Relaxed structures from a DFT study of Mg at the (11-23)[1-100] symmetric tilt grain boundary in hcp Ru

They can include metastable forms and reference structures, such as a clean host or a free molecule. Learned potentials proposed many of the starting structures, and made any amorphous part.

A bicrystal and its third vector (MgRu155), relaxed in r2SCAN:
156
Lattice="7.0255 -5.8839 0.0066 7.0255 5.8839 0.006 0.0234 -0.0012 26.0617" pbc="T T T"
Ru 9.365 -3.167 0.008
Ru 1.207 0.242 0.577
Ru 5.892 0.243 0.579
Ru 10.573 0.242 0.576
Ru 6.914 -2.149 1.217
Ru 4.571 3.735 1.21
Ru 9.255 3.734 1.209
Ru 6.075 -4.636 1.683
Ru 3.732 1.249 1.689
Ru 8.417 1.248 1.688
Ru 4.515 -1.293 2.023
Ru 9.2 -1.295 2.04
Ru 6.858 4.588 2.029
Ru 8.397 -3.76 2.567
Ru 6.055 2.124 2.559
Ru 10.739 2.124 2.561
Ru 2.164 -0.335 3.075
Ru 6.848 -0.335 3.091
Ru 11.531 -0.336 3.09
Ru 6.061 -2.787 3.603
Ru 3.72 3.096 3.598
Ru 8.404 3.096 3.598
Ru 6.857 -5.283 4.09
Ru 4.516 0.605 4.079
Ru 9.2 0.605 4.08
Ru 3.723 -1.875 4.535
Ru 6.064 4.008 4.54
Ru 8.406 -1.877 4.553
Ru 2.163 1.541 5.036
Ru 6.846 1.542 5.03
Ru 11.528 1.541 5.032
Ru 1.385 -0.927 5.524
Ru 6.069 -0.928 5.536
Ru 10.753 -0.931 5.54
Ru 6.854 -3.406 6.023
Ru 4.512 2.48 6.022
Ru 9.193 2.479 6.02
Ru 3.723 0.002 6.509
Ru 8.404 -0.006 6.514
Ru 13.092 -0.002 6.51
Ru 4.509 -2.483 6.993
Ru 9.195 -2.483 7.017
Ru 6.854 3.393 7.002
Ru 1.388 0.928 7.492
Ru 6.068 0.925 7.493
Ru 10.752 0.926 7.487
Ru 2.161 -1.542 7.979
Ru 6.849 -1.538 7.989
Ru 11.528 -1.542 7.991
Ru 6.063 -4.007 8.452
Ru 3.725 1.866 8.489
Ru 8.404 1.873 8.482
Ru 4.514 -0.612 8.934
Ru 9.195 -0.61 8.945
Ru 6.863 5.284 8.948
Ru 3.718 -3.092 9.412
Ru 8.403 -3.096 9.45
Ru 6.066 2.79 9.423
Ru 2.167 0.327 9.943
Ru 6.832 0.327 9.946
Ru 11.537 0.326 9.936
Ru 6.046 -2.118 10.461
Ru 10.731 -2.125 10.474
Ru 8.406 3.749 10.467
Ru 6.838 -4.652 10.92
Ru 4.524 1.31 10.985
Ru 9.217 1.297 10.995
Ru 3.741 -1.249 11.332
Ru 8.396 -1.224 11.324
Ru 6.066 4.625 11.342
Ru 4.544 -3.758 11.814
Ru 6.924 2.152 11.816
Ru 9.291 -3.756 11.858
Ru 1.215 -0.243 12.441
Ru 5.917 -0.234 12.43
Ru 10.591 -0.271 12.45
Mg 7.047 -2.866 13.038
Ru 4.733 3.162 13.05
Ru 9.36 3.163 13.011
Ru 3.502 -0.272 13.614
Ru 8.176 -0.237 13.647
Ru 12.879 -0.245 13.623
Ru 4.803 -3.758 14.205
Ru 9.55 -3.761 14.249
Ru 7.17 2.149 14.246
Ru 10.353 -1.251 14.731
Ru 8.029 4.624 14.721
Ru 5.698 -1.226 14.752
Ru 4.878 1.295 15.067
Ru 9.57 1.308 15.076
Ru 7.257 -4.654 15.155
Ru 3.363 -2.126 15.588
Ru 8.048 -2.12 15.615
Ru 5.688 3.748 15.595
Ru 2.557 0.324 16.127
Ru 7.262 0.325 16.117
Ru 11.927 0.325 16.12
Ru 5.691 -3.098 16.613
Ru 3.351 2.789 16.644
Ru 8.028 2.788 16.639
Ru 4.899 -0.612 17.118
Ru 9.58 -0.614 17.129
Ru 7.231 5.282 17.115
Ru 8.032 -4.009 17.61
Ru 5.69 1.871 17.58
Ru 10.37 1.864 17.573
Ru 2.567 -1.544 18.072
Ru 7.245 -1.54 18.087
Ru 11.933 -1.543 18.084
Ru 3.343 0.924 18.576
Ru 8.026 0.923 18.569
Ru 12.707 0.926 18.57
Ru 4.899 -2.485 19.046
Ru 9.586 -2.485 19.07
Ru 7.241 3.391 19.061
Ru 5.691 -0.008 19.548
Ru 1.003 -0.004 19.553
Ru 10.372 0 19.553
Ru 4.901 2.477 20.042
Ru 9.582 2.478 20.04
Ru 7.24 -3.408 20.053
Ru 3.341 -0.933 20.523
Ru 8.026 -0.93 20.539
Ru 12.71 -0.929 20.539
Ru 2.566 1.539 21.03
Ru 7.249 1.54 21.032
Ru 11.932 1.539 21.027
Ru 5.688 -1.879 21.523
Ru 10.372 -1.877 21.527
Ru 8.031 4.006 21.522
Ru 7.238 -5.285 21.986
Ru 4.895 0.603 21.982
Ru 9.578 0.603 21.983
Ru 3.35 -2.79 22.458
Ru 8.034 -2.789 22.473
Ru 5.691 3.094 22.465
Ru 2.564 -0.338 22.973
Ru 7.246 -0.337 22.985
Ru 11.931 -0.337 22.987
Ru 5.698 -3.762 23.496
Ru 3.356 2.122 23.502
Ru 8.04 2.122 23.503
Ru 4.894 -1.297 24.023
Ru 9.58 -1.295 24.04
Ru 7.237 4.586 24.033
Ru 8.02 -4.638 24.38
Ru 5.678 1.246 24.374
Ru 10.363 1.247 24.373
Ru 7.18 -2.151 24.859
Ru 4.839 3.732 24.853
Ru 9.524 3.733 24.852
Ru 3.522 0.24 25.486
Ru 8.203 0.24 25.483
Ru 12.888 0.24 25.485
Ru 4.706 -3.169 26.055
Ru 7.047 2.719 26.062
